Computed values

We ran r2SCAN on Al substituting for Si (5-fold site) in LaIrSi₃ [I4mm] (dopant: Al, 6.67%) and found that its lattice parameter a is 4.295 Å, its unit-cell edge length c is 9.905 Å, its mean dopant–neighbour distance over the 5 closest atoms is 2.633 Å and its relative change in mean atomic volume is 0.678 %.
When a substitutional Al dopant (site 1 of 2) in 4H-Ge (1 of 32 replaced) is calculated with PBEsol, the lattice parameter a is 4.010 Å, the unit-cell edge length c is 13.19 Å, the mean dopant–neighbour distance over the 4 closest atoms is 2.449 Å and the relative change in mean atomic volume is -0.167 %.
Experiment gives BaTiO3 (Pm-3m) a = 4.012 Å (cubic perovskite, above 200 C). We ran PBEsol on cubic perovskite BaTiO₃ and found that its lattice parameter a is 3.984 Å.
We ran PBEsol on B substituting for N in CrN [I4/mmm] (1 of 16 replaced) and found that its lattice parameter a is 2.880 Å, its unit-cell edge length c is 4.072 Å, its mean dopant–neighbour distance over the 6 closest atoms is 2.024 Å and its relative change in mean atomic volume is -0.030 %.
When Ge₅Sn [P3m1] is calculated with PBEsol, the lattice parameter a is 4.124 Å, the unit-cell edge length c is 10.12 Å, the density ρ is 5.369 g/cm3, the mean nearest-neighbor separation is 2.489 Å and the minimum interatomic distance excluding H atoms is 2.457 Å.
We ran PBE on O substituting for N (site 5 of 5) in YSc₃InN₅ [R3m] (1 of 20 replaced) and found that its lattice parameter a is 3.281 Å, its unit-cell edge length c is 39.92 Å, its mean dopant–neighbour distance over the 6 closest atoms is 2.334 Å and its relative change in mean atomic volume is -0.239 %.
We ran PBEsol on CsSi [I4₁/acd] and found that its lattice parameter a is 11.20 Å and its unit-cell edge length c is 18.21 Å.
When vanadium substituting for W (site 1 of 2) in ordered W₀.₇₅Mo₀.₂₅O₃ [Pmm2] (1 of 6 replaced) is calculated with PBE, the lattice parameter a is 5.317 Å, the b lattice parameter is 10.62 Å, the unit-cell edge length c is 4.065 Å, the mean dopant–neighbour distance over the 5 closest atoms is 1.833 Å and the relative change in mean atomic volume is -0.255 %.